Computed values

[hybrid DFT (HSE06)] wurtzite gallium(III) nitride [P63mc], Ca-vacancy pair (Ca_Ga–v_Ga), total magnetic moment 2 μB for q = -2 and 1 μB for q = -3 (remark: one charge is never the lowest (negative U); the pair isn't bound at some charges; such values missed their lab check): emission FWHM at 0 K for electron capture in charge state -2 = 0.41 eV, free-to-bound emission linewidth at 0 K (hole capture in charge state -3) = 0.33 eV
[HISS] ordered Hf0.5Zr0.5O2 [Pc], N in an interstitial position (N_i), net spin moment: 1 μB for charge +4, 0 μB for charge +3, metastable defect configuration for charge +3 (remark: one charge is never the lowest (negative U); an unsure charge correction; such values missed their lab check): emission FWHM at 0 K for electron capture in charge state +4 = 0.68 eV
[DFT (r2SCAN)] C [Fd-3m], Be on C's site next to O on C's site, net spin 1 μB at charge +1 and 0 μB at charge 0 (remark: such values missed their lab check): emission FWHM at 0 K for electron capture in charge state +1 = 0.41 eV
[DFT (r2SCAN)] m-zirconium oxide, substitutional C on the O site (C_O), O sublattice position coordinated by 4 Zr atoms, mean separation 2.21 Å, total spin magnetization 1 μB (charge state -1), 0 μB (charge state -2) (remark: one charge is never the lowest (negative U); the host also self-traps holes; such values missed their lab check): free-to-bound emission linewidth at 0 K (hole capture in charge state -2) = 0.50 eV
[HISS] monoclinic hafnium dioxide [P21/c], Sn-H pair (Sn_Hf–H_i), net spin moment: 0 μB for charge -1, 1 μB for charge -2, metastable defect configuration for charge -2 (remark: one charge is never the lowest (negative U); the pair isn't bound at some charges; the host also self-traps holes; such values missed their lab check): free-to-bound emission linewidth at 0 K (hole capture in charge state -2) = 0.64 eV
[HISS] 4H-carborundum, N-vacancy pair (N_C–v_C), hexagonal and quasi-cubic C sites, net spin 0 μB at charge +1 and 1 μB at charge 0, metastable configuration at charge 0 (remark: such values missed their lab check): emission FWHM at 0 K for electron capture in charge state +1 = 0.34 eV, free-to-bound emission linewidth at 0 K (hole capture in charge state 0) = 0.40 eV
[DD-r²SCAN] wurtzite aluminium nitride [P63mc], Ca-vacancy pair (Ca_Al–v_Al), total magnetic moment 1 μB for q = +1 and 0 μB for q = 0 (remark: the same atoms are lower as another defect; such values missed their lab check): emission FWHM at 0 K for electron capture in charge state +1 = 0.57 eV, free-to-bound emission linewidth at 0 K (hole capture in charge state 0) = 0.44 eV
[HISS] α-quartz silicon dioxide, C-Cu pair (C_O–Cu_i), net spin moment: 1 μB for charge 0, 0 μB for charge -1, metastable defect configuration for charge -1 (remark: such values missed their lab check): emission FWHM at 0 K for electron capture in charge state 0 = 0.61 eV, free-to-bound emission linewidth at 0 K (hole capture in charge state -1) = 0.62 eV
[DD-r²SCAN] bixbyite yttrium(III) oxide, substitutional Fe on the Y site (Fe_Y), Y sublattice position coordinated by 6 O atoms, mean separation 2.28 Å, total spin magnetization 3 μB (charge state +2), 4 μB (charge state +1) (remark: such values missed their lab check): emission FWHM at 0 K for electron capture in charge state +2 = 0.61 eV
[hybrid DFT (HSE06)] α-Al2O3 [R-3c], Y on Al's site next to a vacancy of O, net spin 1 μB at charge +1 and 0 μB at charge 0 (remark: such values missed their lab check): emission FWHM at 0 K for electron capture in charge state +1 = 0.74 eV, free-to-bound emission linewidth at 0 K (hole capture in charge state 0) = 0.76 eV
[HISS] zinc-blende gallium(III) phosphide, missing P atom (v_P), total magnetic moment 0 μB for q = +3 and 1 μB for q = +2 (remark: one charge is never the lowest (negative U); such values missed their lab check): emission FWHM at 0 K for electron capture in charge state +3 = 0.15 eV
[HISS] diamond cubic Si [Fd-3m], In on Si's site next to Pt on Si's site, net spin 1 μB at charge 0 and 0 μB at charge -1 (remark: such values missed their lab check): emission FWHM at 0 K for electron capture in charge state 0 = 0.12 eV, free-to-bound emission linewidth at 0 K (hole capture in charge state -1) = 0.10 eV
[DD-r²SCAN] InGaZnO4 (indium gallium zinc oxide) [P2/m], F-W pair (F_O–W_In), with cation ordering, the In site having 6 O at 2.19 Å on average and the O site 1 Ga + 3 In at 2.15 Å on average, spin moment 1 μB at charge +3 and 2 μB at charge +2 (remark: the pair isn't bound at some charges; such values missed their lab check): free-to-bound emission linewidth at 0 K (hole capture in charge state +2) = 0.41 eV
[DD-r²SCAN] β-trisilicon tetranitride, O-vacancy pair (O_N–v_N), on N bonded to 3 Si at 1.73 Å on average and N bonded to 3 Si at 1.74 Å on average, magnetization 0 μB per cell at charge +2 and 1 μB per cell at charge +1, not the lowest-energy form at charge +1 (remark: one charge is never the lowest (negative U); the pair isn't bound at some charges; such values missed their lab check): emission FWHM at 0 K for electron capture in charge state +2 = 0.56 eV, free-to-bound emission linewidth at 0 K (hole capture in charge state +1) = 0.57 eV
[DD-r²SCAN] beta-Ga2O3 [C2/m], Ca on Ga's site next to a vacancy of Ga, on the Ga site with 4 O neighbours at a mean 1.84 Å and the Ga site with 6 O neighbours at a mean 2.00 Å, net spin 2 μB at charge 0 and 1 μB at charge -1 (remark: the same atoms are lower as another defect; such values missed their lab check): emission FWHM at 0 K for electron capture in charge state 0 = 0.59 eV
[DFT (r2SCAN)] rutile titania, substitutional Fe on the Ti site (Fe_Ti), total magnetic moment 5 μB for q = -1 and 4 μB for q = -2 (remark: depends on the cell's size; the host also self-traps holes; such values missed their lab check): free-to-bound emission linewidth at 0 K (hole capture in charge state -2) = 0.49 eV